First-principles data

At the r²SCAN level, Ir(C) Σ11 (113)/[1-10] symmetric tilt grain boundary, fcc Ir host with C at the boundary (energetically preferred site, 0.86 nm² of boundary area per solute atom) shows a shortest C-Ir distance from the solute of 1.96 Å, a Bader charge of the C solute of -0.60 e and a Voronoi volume of the C solute of 9.3 Å³.

At the HISS + transition-state theory with a kT/h prefactor level, an O vacancy near the interface of amorphous Al2O3 on bixbyite In2O3(001) (4.7 Å into the bixbyite In2O3 from interface 1, total charge +1, reaction: H in the O vacancy → the vacancy + H on a nearby anion) (remark: one path at one site in one model; not checked against measurements) shows a log10 of the zero-point-corrected forward rate per second (at 125 °C) of -10.3, a log10 of the zero-point-corrected forward rate per second (at 400 °C) of -0.6, a log10 of the zero-point-corrected reverse rate per second (at 125 °C) of 3.7 and a log10 of the zero-point-corrected reverse rate per second (at 400 °C) of 7.7.

At the r²SCAN-D4/SMD//B3LYP-D4 level, the aqueous cleavage of the Si-N bond of Si(OH)3-N(SiH3)2 (a cluster model of silicon nitride) by OH⁻ with N(CH3)4⁺ (3 further explicit waters, etchant at 1 mol/L, its parts already together, associative path) (remark: this method missed its lab check; ωB97M-V's Si-N barriers are far below those from measured etch rates) shows a Gibbs energy barrier at 25 °C (largest rise from the reactants or any minimum reached first) of 67.0 kJ/mol and a log10 of the Eyring rate per bond in s⁻¹ (25 °C, 1 mol/L of preassociated etchant) of 1.1.

According to LAK on r²SCAN geometries, an O atom (bonded to 2 In, 1 Ga and 1 Zn; 3.87 Å from the defect) at interstitial H (charge -1; as a hydroxyl; nearest metals Zn at 2.4 Å, Zn at 2.5 Å, In at 2.6 Å, In at 2.6 Å and In at 2.7 Å) in a-In–Ga–Zn–O with cation ratio In:Ga:Zn = 2:1:3 (remark: such values missed their lab check; a learned potential made the glass; metals trap two of the electrons, and in HSE06 such forms are almost never as stable as charge +1; includes a lasting rearrangement of the glass) has a quadrupole coupling C_Q of ¹⁷O of -1.12 MHz.

According to transition-state theory on HSE06-D3(BJ)//r²SCAN+rVV10, the reaction SiH4(g) + H* → SiH3* + H2(g) (exchange with a surface group; the molecule's Si atom gives one of its own H atoms to the leaving group, and takes the surface's) at a surface C atom on (000-1)-oriented 4H-SiC with its surface capped by H atoms (simulation cell of area 0.98 nm²) (remark: not checked against measurements; a higher saddle may lie on the way; an unconfirmed saddle) has a log10 of the rate of crossing the barrier in s⁻¹ (from the gas at 1 Torr, per free site, 1100 °C) of -1.1, a log10 of the rate of crossing the barrier in s⁻¹ (from the gas at 1 Torr, per free site, 1350 °C) of 0.6 and a log10 of the rate of crossing the barrier in s⁻¹ (from the gas at 1 Torr, per free site, 1600 °C) of 1.8.

According to PBEsol on r²SCAN+rVV10 geometries, Ca-doped SrTiO3 perovskite (3 Ca replacing Sr per 8 f.u.) (single SQS realization in space group Pm, no external stress, a ≤ b ≤ c in the pseudocubic frame) (remark: not checked against measurements) has a mean Born effective charge of Ti along a of 7.06 e, a mean Born effective charge of Ti along b of 6.98 e, a mean Born effective charge of Ti along c of 6.72 e, a mean Born effective charge of O along a of -3.18 e, a mean Born effective charge of O along b of -3.17 e and a mean Born effective charge of O along c of -3.08 e.

According to PBEsol ΔSCF on r²SCAN+rVV10 geometries, a C atom (bonded to H and 2 C; one of 4 alike) of intact adsorbed benzotriazole on bare NiAl(110) (coverage 1.08 per nm²) (remark: not checked against measurements) has a core-level C 1s binding-energy shift (relative to C bonded to H and 2 C in gaseous benzotriazole, 1.38 and 1.40 Å from its heavy neighbours, after adding the adsorbate-free surface's work function) of -1.27 eV.

At the r²SCAN level, a free-standing 0.87 nm thick (111) film of TiSi2 (Fddd) (with a the shortest axis and c the longest, 14 atomic layers, both faces Si-terminated and cut 0.28 Å above the next Si layer) (remark: partly reconstructed from the ideal cut) shows a density of states at the Fermi level of 0.497 states/(eV atom).